Calculated properties

rev-vdW-DF2 run on Si(111), with one OH on each top Si atom, ordered monolayer of the aminosilane C16H37NSi (O-H* + R-SiMe2(NMe2) → O-SiMe2R* + HNMe2, R = dodecyl), 2.23 molecules per nm², 2 per cell (remark: this kind of calculation missed its lab check; such changes were mostly too negative) finished: work function change upon coating (vacuum level shift, no band bending) = -0.20 eV
rev-vdW-DF2 run on Ru(0001), with a quarter layer of O in hcp hollows (2×2), band of the C-C stretch of CH bonded to two C and two Ru (mixed with the bend of CH bonded to two C and two Ru; C-C stretch of CH bonded to two C and Ru; one mode per cell) at the reacting site after the step RuCp2 → C10H9Ru* + H* (RuCp2 dissociates at a C-H bond of a ring), 1.0 nm² cell (remark: not checked against measurements; the product may have lower forms) finished: IR intensity per cell with the field normal to the surface = 1.9 km/mol
DFT-HSE06 run on alpha-Al2O3 (space group No. 167), nearest-neighbor Y(Al)–La(Al) pair, charge -1, spin 1/2, about C1 symmetry, nucleus: Al with 6 O at 1.80 to 1.99 Å, 4.72 Å from the atom with the most spin (remark: the isotropic part lacks core polarization) finished: isotropic component of the aluminum-27 hyperfine interaction = 50.4 MHz, b(²⁷Al) = (A_∥ − A_iso)/2 = 1.56 MHz
HSEsol run on Mg1 O1, nearest-neighbor Li(Mg)–B(Mg) pair, in its lowest form at each charge (remark: the supercell may bias an open shell's anisotropy; not checked against measurements) finished: P_min (q = +1, E_F at VBM), lowest principal value of the elastic dipole tensor P_ij (P > 0 for expansion) = -1.6 eV, intermediate principal value of the force dipole tensor (elastic dipole, positive for dilation of the crystal) in the +1 charge state, E_F at the valence band top = -1.1 eV, highest elastic dipole principal value for the defect with charge +1, Fermi level at the top of the valence band (expansion positive) = 6.7 eV
r2SCAN molecular dynamics run on amorphous InGaZnO4 after 0.9 per nm² O-to-2 Br replacements on the bare surface, recoil ejection of ZnBr from the surface, kick along the outward normal to the group ZnBr as a whole with ligands that it shared with its neighbours, which has 2 Zn-O, 1 Zn-Br and 1 Br-Zn bonds to the surface and whose Zn lies 1.53 Å below the highest atom, 1.16 nm² cell at 0 K, one trajectory after a recoil of 12.58 eV (remark: a learned potential made the glass) finished: backward pull on the ZnBr unit 106.15 fs into the trajectory = 2.49 eV/Å, backward pull on the ZnBr unit 130.15 fs into the trajectory = 2.2 eV/Å, backward pull on the ZnBr unit 157.14 fs into the trajectory = 1.23 eV/Å, backward pull on the ZnBr unit 187.14 fs into the trajectory = 0.34 eV/Å
r2SCAN with HSE06 band edges run on zinc-blende AlP, Pd(Al) (remark: less sure for a partly filled d or f shell) finished: (1+/0) level relative to the valence band maximum = 0.68 eV, (1+/0) level's depth below the conduction band minimum = 1.60 eV, (0/1−) level relative to the valence band maximum = 1.22 eV, (0/1−) level's depth below the conduction band minimum = 1.06 eV
rev-vdW-DF2 run on elementary step MoHF4* + H* → MoF4* + H2* on Mo(110) (remark: this method missed its lab check; only an estimate, as no saddle converged) finished: ΔE‡ from the separately adsorbed reactants = 0.50 eV
binary-encounter-Bethe (BEB) theory on G0W0 levels//ωB97X-D3(BJ) run on gaseous GeOI, name: iodooxogermanium (remark: not checked against measurements) finished: 10 eV total electron ionisation (EI) cross-section = 0.0199 Å², 12 eV total electron ionisation (EI) cross-section = 0.660 Å², 15 eV total electron ionisation (EI) cross-section = 2.37 Å², 20 eV total electron ionisation (EI) cross-section = 4.83 Å², 30 eV total electron ionisation (EI) cross-section = 7.86 Å², 50 eV total electron ionisation (EI) cross-section = 9.92 Å²